Computed values

formula & space group & method & calculated VBM–CBM gap [eV] \\
\hline
ordered Mg₀.₇₅Zn₀.₂₅Se & Cm & PBE & 2.01 \\
BaHgO2 & R-3m & LDA & 2.22 \\